[DFT-LDA] PbKCsF6 (P3m1, No. 156): hole conductivity effective mass (directional harmonic mean) = 3.784 m_0, frequency of the highest optical mode at Γ in the computed cell = 513.8 cm^-1
[r²SCAN+D3(BJ)-ATM] Zn7Se6Te (Imm2, No. 44): hole conductivity effective mass (directional harmonic mean) = 0.340 m_0
[r²SCAN+D4] Mg5O2Te3 (I-4m2, No. 119): hole conductivity effective mass (directional harmonic mean) = 0.548 m_0
[PBEsol+D3] ordered Rb1.5K0.5Te (P-4m2, No. 115) (remark: doubtful): hole conductivity effective mass (directional harmonic mean) = 2.132 m_0
[GFN1-xTB (tight binding)] ordered Sn0.1Si0.9 (I-4, No. 82): hole conductivity effective mass (directional harmonic mean) = 0.274 m_0, Hill-averaged shear modulus G_H = 43.44 GPa, Young's modulus E in the Hill approximation = 111.5 GPa, C11 = 135.4 GPa, C12 = 56.48 GPa
[GGA-PBEsol] BeKSb (P63/mmc, No. 194): hole conductivity effective mass (directional harmonic mean) = 0.279 m_0, Hill-averaged shear modulus G_H = 25.28 GPa, Young's modulus E in the Hill approximation = 60.82 GPa, C11 = 102.8 GPa, C12 = 25.70 GPa
[r²SCAN+rVV10] PbSnSi2S6 (P312, No. 149): hole conductivity effective mass (directional harmonic mean) = 1.387 m_0
[r²SCAN] Mg5CdZn2O8 (P4/mmm): hole conductivity effective mass (directional harmonic mean) = 0.634 m_0
[r²SCAN+SOC] AuSrSF (P4/nmm, No. 129): hole conductivity effective mass (directional harmonic mean) = 0.865 m_0
[MS-PBEl] InAsO4 (Cmcm): hole conductivity effective mass (directional harmonic mean) = 1.770 m_0
[DFT-LDA] Pb7S5Se2 (R-3m, No. 166) (remark: doubtful: the gap is so narrow that the bands may be inverted): hole conductivity effective mass (directional harmonic mean) = 0.110 m_0
[r²SCAN] CdGeIn4O8 (R3m): hole conductivity effective mass (directional harmonic mean) = 1.831 m_0, Hill-averaged shear modulus G_H = 24.40 GPa, Young's modulus E in the Hill approximation = 68.31 GPa, C11 = 204.2 GPa, C12 = 114.5 GPa
[HLE17] Au2CdGeSe2S2 (P1): hole conductivity effective mass (directional harmonic mean) = 0.831 m_0
[r²SCAN+rVV10] Cd2SnSiAsSb3 (P1): hole conductivity effective mass (directional harmonic mean) = 0.071 m_0, enthalpy of mixing ΔH_mix from the C2 end members Cd2Sn2AsSb3 and Cd2Si2AsSb3 = 2.252 meV atom⁻¹
[WC] Cd2GeTe4 (I-4): hole conductivity effective mass (directional harmonic mean) = 0.169 m_0
[r²SCAN] CaMgSe2 (R3m, No. 160) (remark: doubtful): hole conductivity effective mass (directional harmonic mean) = 1.395 m_0
[MVS] Zn2MgS2Te (Imm2, No. 44): hole conductivity effective mass (directional harmonic mean) = 0.616 m_0
[r²SCAN] ordered Cd0.8Zn0.2Te (R3m, No. 160): hole conductivity effective mass (directional harmonic mean) = 0.222 m_0
[GGA-PBEsol] ZnCaO2 (P-4m2, No. 115): hole conductivity effective mass (directional harmonic mean) = 3.174 m_0
[r²SCAN+rVV10] HfSc2PbO6 (R3, No. 146): hole conductivity effective mass (directional harmonic mean) = 6.694 m_0
[r²SCAN] VAlO4 (F-43m, No. 216) (remark: doubtful): hole conductivity effective mass (directional harmonic mean) = 1.819 m_0
[r²SCAN+D3(BJ)] RhNaRb2I6 (P-3m1, No. 164): hole conductivity effective mass (directional harmonic mean) = 0.987 m_0, frequency of the highest optical mode at Γ in the computed cell = 205.8 cm^-1
[DFT-LDA] ordered Sc0.5In0.5N (R-3m, No. 166): hole conductivity effective mass (directional harmonic mean) = 0.407 m_0
[BLYP] GaHg2NaS4 (I-42m, No. 121): hole conductivity effective mass (directional harmonic mean) = 0.359 m_0